DFT results

Crystal & System & Functional & Remark & Quadrupole coupling C_Q of ⁷¹Ga [MHz] \\
\hline
a-InGaZnO$_{4}$ (low density, 5.24 g/cc) & Ga atom (bonded to 4 O; 3.33 Å from the defect) at interstitial H (charge -1; as a hydroxyl; nearest metals Zn at 2.4 Å, Zn at 2.5 Å, Zn at 2.6 Å, In at 3.1 Å and Ga at 3.3 Å) & HSE06 on r2SCAN geometries & such values missed their lab check; a learned potential made the glass; metals trap two of the electrons, and in HSE06 such forms are almost never as stable as charge +1; includes a lasting rearrangement of the glass; the sign means little, as η is near 1 & -14.7 \\